DFT results

Within PBEsol+DMFT, MgHf2Ni9 (space group No. 123) is found to have a maximum long-time d-shell magnetic moment in the paramagnetic phase of 0.286 μ_B, a max. d-shell μ_inst of 1.008 μ_B and an effective mass enhancement of 1.660. Within DD-r²SCANH+SOC, C6H6Se4 (space group No. 4) (at 2 GPa) is found to have a computed minimum vertical band gap of 1.899 eV. Within rSCAN, YPtAu4 (space group No. 216) is found to have an average DOS within approximately ±0.2 eV of the Fermi level of 0.540 states/eV per atom. Within PBEsol, WCo5 (space group No. 65) (+2.4% biaxial strain in the (001) plane) is found to have an average DOS within approximately ±0.2 eV of the Fermi level of 1.218 states/eV per atom, a spin polarisation in the vicinity of the Fermi level of -32.23 %, a largest single-site spin moment (m_max) of 1.218 μ_B and a mean in-plane stress (negative in compression) of 6.658 GPa. HfTi2Cr2N5 (space group R-3m) was studied in PET-OMat-S (machine-learned potential) (remark: not the ground state), where its bulk modulus B equals 226 GPa. Within r2SCAN, Cs3AsF6 (space group Fm-3m) is found to have a formation energy of -2.66 eV/atom. Within r2SCAN, Pt3Sn (space group Fm-3m) is found to have a computed electronic band gap of 0.00 eV. Within HSE06, ordered Cd0.25Hg0.25Zn0.5S (space group No. 42) is found to have a crystallographic density Dx of 5.228 g/cc and a ⟨dNN⟩ of 2.412 Å.